formula; space group; theory; k²_max (thickness-shear mode) [%]; maximum effective transverse piezoelectric stress constant of a clamped thin film [C m⁻²]; energy-harvesting figure of merit FOM_max [GPa]
orthorhombic MoCa3N4; Pmn21, #31; r2SCAN meta-GGA; 26.9; 1.70; 20.6
cubic RhAsTe; P213, #198; r2SCAN meta-GGA; 0.2; 0.21; 0.18